With rev-vdW-DF2, we obtain for the band of the Si-H stretch of SiH bonded to three Si (one mode per cell) at the reacting site after the step SiH3CH3(g) → SiH2CH3* + H* (at the two atoms of one dimer (bare Si and bare Si)) on clean Si(001)-2×1 (2.4 nm² cell) (remark: not checked against measurements; the product may have lower forms) a surface-normal component of the infrared intensity per cell of 11 km/mol.

Calculations on the band of the symmetric C-H stretch of CH3 bonded to C (3 modes per cell) at the reacting site before the step O-H* + O-Hf(NEtMe)3* → (O)2Hf(NEtMe)2* + HNEtMe (earlier: Hf(NEtMe)4 binds at O-H and loses NEtMe as HNEtMe) on amorphous SiO<sub>2</sub> surface with 4.1 OH groups per nm² (in-plane cell area of 1.5 nm²) with r2SCAN+rVV10 (remark: not checked against measurements; one small patch, and a learned potential made the glass) yield a surface-normal component of the infrared intensity per cell of 20 km/mol.